Calculated properties

## cubic Zr₃Sn [Pm3̄m], tin-site indium (In_Sn), 1 in 8
HSE06 results
average DOS within approximately ±0.4 eV of the Fermi level: 0.864 states/eV per atom

## tetragonal BaTa₄O₆ [P4/mmm]
r2SCAN+rVV10+SOC results
average DOS within approximately ±0.4 eV of the Fermi level: 0.181 states/eV per atom

## HfTi4C5 [C2/m]
rev-vdW-DF2 results
average DOS within approximately ±0.4 eV of the Fermi level: 0.158 states/eV per atom

## AlB2-type MgB2 [P6/mmm]
SCAN results
average DOS within approximately ±0.4 eV of the Fermi level: 0.210 states/eV per atom

## Y2Pt3Pd3 [Pmmm]
PBEsol results
average DOS within approximately ±0.4 eV of the Fermi level: 0.662 states/eV per atom

## A15 Ta3Au [Pm-3n], Lu substituting for Au, 1 in 8
rMS-RPBEl results
average DOS within approximately ±0.4 eV of the Fermi level: 1.050 states/eV per atom

## Ca6Zn5Sn [Immm]
HSE06 results
average DOS within approximately ±0.4 eV of the Fermi level: 0.463 states/eV per atom

## BaAlP2O8 [P-3m1], neutral P vacancy, 36-atom cell
mBEEF results
remark: doubtful: the average over energy may be far from the value at the Fermi level itself, and can even change the other way
average DOS within approximately ±0.4 eV of the Fermi level: 0.492 states/eV per atom

## orthorhombic Sc₂IrInO₈ [Cmmm], neutral oxygen vacancy (V_O) (next to 1 In and 2 Sc), 24-atom cell
r2SCAN+D3(BJ)-ATM results
average DOS within approximately ±0.4 eV of the Fermi level: 0.446 states/eV per atom

## rhombohedral MgYSc₂Cu₄ [R3̄m]
HSE06 results
average DOS within approximately ±0.4 eV of the Fermi level: 0.494 states/eV per atom

## rhombohedral TiTaNb₂C₃ [R3m]
r2SCAN results
average DOS within approximately ±0.4 eV of the Fermi level: 0.418 states/eV per atom

## β-quicksilver, neutral helium interstitial (Heᵢ), 32-atom cell
MVS results
average DOS within approximately ±0.4 eV of the Fermi level: 0.308 states/eV per atom

## orthorhombic HfTi₇C₂N₂ [Pmm2], carbon-site phosphorus (P_C) (site 2 of 2), 1 in 8
r2SCAN+SOC results
average DOS within approximately ±0.4 eV of the Fermi level: 0.528 states/eV per atom

## orthorhombic LaYAuSi₃ [Fmmm]
r2SCAN results
average DOS within approximately ±0.4 eV of the Fermi level: 0.328 states/eV per atom

## trigonal Ru₂Co [P3̄m1], ruthenium-site iron (Fe_Ru), 1 in 18
PBEsol results
average DOS within approximately ±0.4 eV of the Fermi level: 1.320 states/eV per atom
spin polarization P close to the Fermi level: -4.89 %
largest local spin magnetic moment μ_spin: 1.934 Bohr magnetons

## monoclinic Ba₉Ge₄O [C2/m], neutral barium vacancy (V_Ba) (14-fold site), 28-atom cell
PBEsol results
remark: doubtful: it relaxed to a cell whose proportions differ from the given one's by over 8%
average DOS within approximately ±0.4 eV of the Fermi level: 0.687 states/eV per atom

## triclinic LaZnGa₃ [P1̄]
HSEsol results
average DOS within approximately ±0.4 eV of the Fermi level: 0.258 states/eV per atom

## tetragonal CuCo₂Te₄ [I4₁/amd], neutral tellurium antisite on the copper site (Te_Cu), 28-atom cell
r2SCAN+rVV10 results
average DOS within approximately ±0.4 eV of the Fermi level: 0.391 states/eV per atom

## Au3Ag2In [Pmmn]
r2SCAN+D3(BJ) results
average DOS within approximately ±0.4 eV of the Fermi level: 0.258 states/eV per atom

## Sc4IrCo2 [R-3m], Zn substituting for Co, 1 in 8
rVV10 results
average DOS within approximately ±0.4 eV of the Fermi level: 0.598 states/eV per atom

## tetragonal Nb₂Co₂Cu [P4/mbm]
SOGGA results
average DOS within approximately ±0.4 eV of the Fermi level: 0.859 states/eV per atom

## hexagonal Sc₂Ni₃Si [P6₃/mmc], neutral nickel vacancy (V_Ni), 36-atom cell
r2SCAN results
average DOS within approximately ±0.4 eV of the Fermi level: 0.590 states/eV per atom

## tetragonal Sr₂FeAlO₆ [P4/mmm], neutral strontium vacancy (V_Sr), 40-atom cell
PBEsol results
average DOS within approximately ±0.4 eV of the Fermi level: 0.463 states/eV per atom
spin polarization P close to the Fermi level: -12.44 %
largest local spin magnetic moment μ_spin: 2.286 Bohr magnetons

## tetragonal Mg₂Pd₉In [P4/mmm], neutral magnesium vacancy (V_Mg), 24-atom cell
r2SCAN results
average DOS within approximately ±0.4 eV of the Fermi level: 0.836 states/eV per atom

## hexagonal LaAgCuZn₃ [P6̄m2]
BEEF-vdW results
average DOS within approximately ±0.4 eV of the Fermi level: 0.503 states/eV per atom

## rhombohedral Sc₈C₃O [R3̄m]
HSE06 results
average DOS within approximately ±0.4 eV of the Fermi level: 0.428 states/eV per atom

## NbW3Si8 [P4/mmm], neutral Si vacancy (site 2 of 4), 48-atom cell
HSE06 results
average DOS within approximately ±0.4 eV of the Fermi level: 0.221 states/eV per atom

## cubic ScCu₅ [F4̄3m], neutral copper vacancy (V_Cu) (16-fold site), 48-atom cell
r2SCAN results
remark: doubtful: a label or description may not fit the structure that was computed
average DOS within approximately ±0.4 eV of the Fermi level: 0.497 states/eV per atom

## cubic IrSn₂ [Fm3̄m], tin-site cobalt (Co_Sn), 1 in 16
HSE12 results
average DOS within approximately ±0.4 eV of the Fermi level: 0.379 states/eV per atom
spin polarization P close to the Fermi level: -0.98 %
total spin magnetic moment of the cell: 2.517 Bohr magnetons
largest local spin magnetic moment μ_spin: 2.302 Bohr magnetons

## monoclinic In₄Al₂N₃P₃ [Cm]
HSEsol results
average DOS within approximately ±0.4 eV of the Fermi level: 0.068 states/eV per atom

## tetragonal Ca₂HfPt₄Ga₃ [P4̄m2], neutral hafnium antisite on the platinum site (Hf_Pt) (site 2 of 3), 30-atom cell
r2SCAN results
average DOS within approximately ±0.4 eV of the Fermi level: 0.541 states/eV per atom

## Mg2La3Ga9 [C2/m], neutral Ga vacancy (12-fold site), 28-atom cell
r2SCAN results
average DOS within approximately ±0.4 eV of the Fermi level: 0.387 states/eV per atom